Computed values

We ran r²SCAN+rVV10 on trigonal magnesium palladium telluride Mg3Pd2Te7(0001) surface in #164 and found that its work function is 6.35 eV.

We ran r²SCAN+rVV10 on tetragonal intermetallic CsPt2Zn2 in #139 and found that its volume is 21.1 Å³ per atom.

We ran GGA-PBEsol on a dilute solid solution of copper in tetragonal intermetallic Ta2W4Mo3 in #129 and found that its heat of solution of Cu is 1.69 eV, its heat of solution of Cu at saturation is 1.69 eV, its change of volume by one atom of Cu is -4.6 Å³ and its excess of the heat at saturation over that from the element is 0.00 eV.

We ran r²SCAN+U on monoclinic LiSr8Cu3(AsO4)7(SO4) in #6 and found that its shear modulus is 19 GPa and its Young's modulus is 52 GPa.